First-principles data

At the r2SCAN+rVV10 level, Pb₂Cs₂O₃ (I2₁3, No. 199) (300 K) shows a cubic-to-harmonic force ratio in percent at classical thermal displacements of 24, a percent 4-phonon contribution to τ⁻¹ of heat-carrying phonons of 13 and a percentage of κ_lat carried by phonon coherences of 17.

At the r²SCAN level, AlOF (aluminum oxyfluoride) (Pnma, No. 62) (300 K) shows a cubic-to-harmonic force ratio in percent at classical thermal displacements of 13, a percent 4-phonon contribution to τ⁻¹ of heat-carrying phonons of 12 and a percentage of κ_lat carried by phonon coherences of 14.

According to r2SCAN+U, RhFeF₆ (R3̄, No. 148) (600 K) has a cubic-to-harmonic force ratio in percent at classical thermal displacements of 25, a percent 4-phonon contribution to τ⁻¹ of heat-carrying phonons of 14 and a percentage of κ_lat carried by phonon coherences of 8.

According to r²SCAN, VS (Cmcm) (at 600 K) has a cubic-to-harmonic force ratio in percent at classical thermal displacements of 23, a percent 4-phonon contribution to τ⁻¹ of heat-carrying phonons of 11 and a percentage of κ_lat carried by phonon coherences of 2.

At the r2SCAN+rVV10 level, Ca₃AsP (P2₁/c, No. 14) (600 K) shows a cubic-to-harmonic force ratio in percent at classical thermal displacements of 24, a percent 4-phonon contribution to τ⁻¹ of heat-carrying phonons of 13 and a percentage of κ_lat carried by phonon coherences of 32.

According to r²SCAN, Bi₂OS₂ (Cmc2₁, No. 36) (300 K) has a cubic-to-harmonic force ratio in percent at classical thermal displacements of 18, a percent 4-phonon contribution to τ⁻¹ of heat-carrying phonons of 12 and a percentage of κ_lat carried by phonon coherences of 22.

At the r²SCAN level, UNa₄O₅ (I4/m, No. 87) (300 K) shows a cubic-to-harmonic force ratio in percent at classical thermal displacements of 17, a percent 4-phonon contribution to τ⁻¹ of heat-carrying phonons of 16 and a percentage of κ_lat carried by phonon coherences of 6.

At the r²SCAN level, SnRuSbO6 (P42nm) (at 600 K) shows a cubic-to-harmonic force ratio in percent at classical thermal displacements of 19, a percent 4-phonon contribution to τ⁻¹ of heat-carrying phonons of 7 and a percentage of κ_lat carried by phonon coherences of 4.